Computed values

Compound & Symmetry & Case & Functional & Remark & Net moment [μB per atom] & experiment \\
\hline
(110)-oriented CsCl-type SiCo surface & - & 9.8 Å thick & r²SCAN & - & 0.37 & - \\
(010)-oriented FeCo surface & Cmme, orthorhombic & 6.0 Å thick & GGA-PBE & - & 2.23 & - \\
(100)-oriented TiNbO4 surface & I-4m2, tetragonal & 5.9 Å thick & GGA-PBE & - & 0.04 & - \\
CoCuBaAs2 & I-4m2, tetragonal & - & PW91 & - & 0.21 & - \\
NiCoFe & - & (001) slab, film thickness ~12 Å, plane indexed on the ordered lattice, Mo replacing the outermost Fe atoms & GGA-PBE & - & 1.01 & - \\
RuCo & P4/mmm, tetragonal & - & GGA-PBEsol & doubtful & 0.18 & - \\
(100)-oriented MnCaSi surface & P4/nmm, tetragonal & 3.9 Å thick & GGA-PBE & - & 1.11 & - \\
L12 Ni3Fe & Pm-3m & (111) surface, 8.2 Å film & BLYP & - & 1.22 & - \\
NiCo & R-3m, rhombohedral & - & GGA-PBEsol & - & 1.12 & Co0.5Ni0.5 (alloy, Fm-3m): saturation moment per atom = 1.14 μB \\
Ge4ZrNbTi2O16 & I222, orthorhombic & - & HSE & - & 0.04 & - \\
FeBi2ScO6 & R3, rhombohedral & - & AM05+U & not the ground state & 0.50 & - \\
NiPtK4 & R-3m, rhombohedral & - & GGA-PBEsol & - & 0.01 & - \\
CoRuGeSi & - & (100) slab, film thickness ~14 Å, plane indexed on the ordered lattice, Pb replacing the outermost Ge atoms & GGA-PBEsol & - & 0.07 & - \\
(10-10)-oriented MnSe surface & P63/mmc, hexagonal & 6.5 Å thick & GGA-PBE & not the ground state & 2.06 & - \\
(001)-oriented Ni2Fe surface & P2/m, monoclinic & 6.0 Å thick & r²SCAN & - & 1.48 & - \\
FeMoSi2 & - & (001) film, about 9 Å thick (on the ordered crystal's own axes), with Ta for the outermost Mo & GGA-PBEsol & - & 0.14 & - \\